First-principles data

Rb2Mo3As3 in P-6m2, neutral Mo vacancy (site 2 of 2), 32-atom cell by DFT-r2SCAN -> avg. 1NN radial relaxation around the defect (+ outward, − inward) -0.072 Å, maximum displacement of a host atom from its unrelaxed position 0.387 Å
KO2Cl in Cmcm, phosphorus-on-oxygen substitution, dopant: P, 6.25% by TASK -> total magnetic moment per cell 1 μ_B, largest single-site spin moment (m_max) 0.366 μ_B
(11-20)-oriented Hf2CSn surface in R3m, 8.2 Å thick film by DFT-r2SCAN -> workfunction 3.74 eV
Sc2Ni2Si in Immm by DFT (LDA) -> calculated bandgap energy 0.00 eV
(010)-oriented Ca2AuGa surface in Amm2, 6.1 Å thick film by r2SCAN+SOC -> workfunction 3.20 eV
KAcSeTe in R3m, (11-20) surface, 4.6 Å film by HSE12 -> calculated bandgap energy 3.40 eV
Ti4Ni2O in Fd-3m, F substituting for O, 1 in 4 by DFT-HSE06 -> substitution energy 2.13 eV
Fe5Co in P-3m1, (11-20) surface, 7.9 Å film by DFT-HSE06 (remark: doubtful: it includes the strain energy of another functional's geometry) -> γ_surf 2.23 J m-2
Nb2Ru6B in Fm-3m, (111) surface, 13.6 Å film by r2SCAN+D3(BJ)-ATM -> γ_surf 3.12 J m-2
Hf3ZrTi2Ge3 in Amm2 by DFT-r2SCAN -> volume per atom 18.4 Å3/atom
gadolinium copper oxide in I4/mmm by DFT-PBEsol -> a 3.853 Å, unit-cell edge length c 11.79 Å, volumetric mass density 8.390 g/cc, mean nearest-neighbour distance 2.116 Å, shortest interatomic contact 1.927 Å; vs measured: a = 3.89, c = 11.85 Å (tetragonal)
(001)-oriented LaPbO2Cl surface in P2_1/m, 15.8 Å thick film by SCAN -> electron affinity 2.09 eV